Calculated properties

ωB97M-V//ωB97X-D3(BJ) gives the gas-phase dissociative ionization e⁻ + GeCl3(dmae) → GeCl3 + dmae⁺ (rearranged) + 2 e⁻ (dmae: 2-dimethylaminoethoxo) (remark: not checked against measurements) a 0 K thermochemical limit for the reaction of 8.61 eV.

PBE0-D3(BJ)//ωB97X-D3(BJ) gives the gas-phase ion-pair formation e⁻ + Ti(NH2)(NMe2) → Ti(NH2)⁺ + NMe2⁻ + e⁻ (remark: not checked against measurements; a structure keeps a stray imaginary mode) a 0 K thermochemical limit for the reaction of 9.34 eV.

CCSD(T)//ωB97X-D3(BJ) predicts that dissociative electron capture by gaseous GeHI₃ to give GeHI₂ + I⁻ (remark: not checked against measurements) has a 0 K thermochemical limit for the reaction of -0.44 eV.

ωB97M-V//ωB97X-D3(BJ) predicts that the gas-phase dissociative ionization e⁻ + GaH2(OMe) → GaH(OMe) + H⁺ + 2 e⁻ (remark: not checked against measurements) has a 0 K thermochemical limit for the reaction of 16.81 eV.

B2GP-PLYP-D3(BJ)//ωB97X-D3(BJ) predicts that dissociative electron capture by gaseous SiFCl₂I to give SiCl₂I + F⁻ (remark: not checked against measurements) has a 0 K thermochemical limit for the reaction of 3.01 eV.

r²SCAN-D4//ωB97X-D3(BJ) gives the gas-phase ion-pair formation e⁻ + GeCl2(OEt) → GeCl(OEt)⁺ + Cl⁻ + e⁻ (remark: not checked against measurements) a 0 K thermochemical limit for the reaction of 7.79 eV.

PBE0-D3(BJ)//ωB97X-D3(BJ) gives the gas-phase dissociative electron attachment e⁻ + GeMeEt → GeEt⁻ + CH3 (remark: not checked against measurements) a 0 K thermochemical limit for the reaction of 1.76 eV.

PBE0-D3(BJ)//ωB97X-D3(BJ) gives the gas-phase dissociative electron attachment e⁻ + InH(NMe3) → InH⁻ + NMe3 (remark: not checked against measurements) a 0 K thermochemical limit for the reaction of 0.16 eV.

B2GP-PLYP-D3(BJ)//ωB97X-D3(BJ) gives the gas-phase dissociative ionization e⁻ + BMe(AsH3) → B(AsH3)⁺ + CH3 + 2 e⁻ (remark: not checked against measurements; a ground state's spin is unsure) a 0 K thermochemical limit for the reaction of 10.44 eV.

CCSD(T)//ωB97X-D3(BJ) predicts that the gas-phase dissociative electron attachment e⁻ + SiHF2Cl → SiF2Cl + H⁻ (remark: not checked against measurements) has a 0 K thermochemical limit for the reaction of 3.45 eV.

r²SCAN-D4//ωB97X-D3(BJ) predicts that the gas-phase dissociative electron attachment e⁻ + GaCl2I → GaCl2⁻ + I (remark: not checked against measurements) has a 0 K thermochemical limit for the reaction of -0.07 eV.

B2GP-PLYP-D3(BJ)//ωB97X-D3(BJ) gives the gas-phase dissociative electron attachment e⁻ + 4-ClC6H4NH2 → C6H5ClN (SMILES [NH]c1ccc(Cl)cc1) + H⁻ (parent molecule: 4-chloroaniline) (remark: not checked against measurements; spin-contaminated) a 0 K thermochemical limit for the reaction of 3.47 eV.

B2GP-PLYP-D3(BJ)//ωB97X-D3(BJ) predicts that the gas-phase dissociative electron attachment e⁻ + HfEtCl → HfEt + Cl⁻ (remark: not checked against measurements; the spin-orbit correction may lower a closed shell slightly too much) has a 0 K thermochemical limit for the reaction of 1.79 eV.

ωB97M-V//ωB97X-D3(BJ) gives dissociative electron ionisation of an isolated SbBr₂ molecule giving neutral SbBr, Br⁺ and 2 outgoing electrons (remark: not checked against measurements) a 0 K thermochemical limit for the reaction of 14.30 eV.

r²SCAN-D4//ωB97X-D3(BJ) predicts that the gas-phase dissociative electron attachment e⁻ + WO2I → WOI + O⁻ (remark: not checked against measurements) has a 0 K thermochemical limit for the reaction of 5.83 eV.

ωB97M-V//ωB97X-D3(BJ) gives the gas-phase dissociative ionization e⁻ + EtC≡CEt → CH3CH2CCCH2⁺ + CH3 + 2 e⁻ (parent molecule: 3-hexyne) a 0 K thermochemical limit for the reaction of 10.95 eV.

CCSD(T)//ωB97X-D3(BJ) gives the gas-phase dissociative ionization e⁻ + Bi(SH) → Bi + SH⁺ + 2 e⁻ (remark: not checked against measurements) a 0 K thermochemical limit for the reaction of 12.47 eV.

r²SCAN-D4//ωB97X-D3(BJ) predicts that the gas-phase dissociative electron attachment e⁻ + InMe2(NH2) → InMe2⁻ + NH2 (remark: not checked against measurements) has a 0 K thermochemical limit for the reaction of 1.88 eV.

PBE0-D3(BJ)//ωB97X-D3(BJ) gives the gas-phase dissociative electron attachment e⁻ + SiMe(NHMe) → Si(NHMe)⁻ + CH3 (remark: not checked against measurements; a ground state's spin is unsure) a 0 K thermochemical limit for the reaction of 2.88 eV.

r²SCAN-D4//ωB97X-D3(BJ) predicts that the gas-phase dissociative electron attachment e⁻ + Nb(O)H3 → NbH3 + O⁻ (remark: not checked against measurements; a structure keeps a stray imaginary mode) has a 0 K thermochemical limit for the reaction of 6.55 eV.

ωB97M-V//ωB97X-D3(BJ) predicts that the gas-phase dissociative electron attachment e⁻ + SiCl3(OiPr) → SiCl2(OiPr)⁻ + Cl (remark: not checked against measurements) has a 0 K thermochemical limit for the reaction of 2.20 eV.

B2GP-PLYP-D3(BJ)//ωB97X-D3(BJ) predicts that NH₂⁻ formation from GeH(NH₂) by gas-phase DEA with loss of neutral GeH (remark: not checked against measurements) has a 0 K thermochemical limit for the reaction of 3.11 eV.

ωB97M-V//ωB97X-D3(BJ) predicts that electron-attachment-induced PF₃ loss from gas-phase Mo(PF₃)₂ giving Mo(PF₃)⁻ (remark: not checked against measurements; a ground state's spin is unsure; spin-contaminated) has a 0 K thermochemical limit for the reaction of 0.46 eV.

PBE0-D3(BJ)//ωB97X-D3(BJ) gives fragmentation of a free CN molecule into N⁺ + C⁻ by inelastic electron scattering (parent molecule: cyano radical) (remark: not checked against measurements) a 0 K thermochemical limit for the reaction of 20.89 eV.

ωB97M-V//ωB97X-D3(BJ) predicts that electron-impact cracking of ZrF₂Cl₂ gas to ZrF₂Cl⁺ + Cl + 2e⁻ (remark: not checked against measurements) has a 0 K thermochemical limit for the reaction of 12.90 eV.

PBE0-D3(BJ)//ωB97X-D3(BJ) gives electron-impact cracking of SnOBr gas to SnO⁺ + Br + 2e⁻ (remark: not checked against measurements) a 0 K thermochemical limit for the reaction of 11.02 eV.

PBE0-D3(BJ)//ωB97X-D3(BJ) gives the gas-phase dissociative ionization e⁻ + Ta(NtBu)(NMe2)3 → Ta(NtBu)(NMe2)2 + NMe2⁺ + 2 e⁻ (remark: not checked against measurements; a ground state's spin is unsure; the ion is taken intact, though it has a lower isomer) a 0 K thermochemical limit for the reaction of 12.56 eV.

r²SCAN-D4//ωB97X-D3(BJ) predicts that the gas-phase dissociative electron attachment e⁻ + Si(NMe2) → Si + NMe2⁻ (remark: not checked against measurements) has a 0 K thermochemical limit for the reaction of 3.40 eV.

ωB97M-V//ωB97X-D3(BJ) gives the gas-phase dissociative electron attachment e⁻ + GaH2(NEtMe) → GaH2⁻ + NEtMe (remark: not checked against measurements) a 0 K thermochemical limit for the reaction of 2.18 eV.

B2GP-PLYP-D3(BJ)//ωB97X-D3(BJ) predicts that the gas-phase dissociative ionization e⁻ + InH2Br → InHBr⁺ + H + 2 e⁻ (remark: not checked against measurements) has a 0 K thermochemical limit for the reaction of 10.03 eV.

B2GP-PLYP-D3(BJ)//ωB97X-D3(BJ) gives the dissociative attachment process e + AsO(OH) → O + As(OH)⁻ in the gas phase (remark: not checked against measurements) a 0 K thermochemical limit for the reaction of 4.88 eV.

ωB97M-V//ωB97X-D3(BJ) predicts that the gas-phase dissociative electron attachment e⁻ + Zr(NEtMe) → Zr⁻ + NEtMe (remark: not checked against measurements; a ground state's spin is unsure; an atom's spin-orbit lowering may be too small) has a 0 K thermochemical limit for the reaction of 3.09 eV.